compound & case & functional & remark & electron barrier shift (positive for an increase in effective work function) [eV] \\
\hline
Si on Ti's site in a stack of amorphous HfO2 and amorphous SiO2 between TiN(001) electrodes with 1.7 more O per nm² & in the electrode's outer plane at interface 1 (with the amorphous HfO2), at a site bonded to 5 N + 1 O, 8.6×10¹³ per cm² & DFT-HSE06 & one site in one model; only its sign was checked against measurements & -0.10 \\